r²SCAN, of the electrons alone, at long wavelengths gives CdAl2O4 (space group #82) a refractive index n of 1.726 and a refractive index anisotropy (Δn) of 0.022. r²SCAN, of the electrons alone, at long wavelengths predicts that Zr(HPO3)2 (space group #164) has a refractive index n of 1.703 and a refractive index anisotropy (Δn) of 0.126.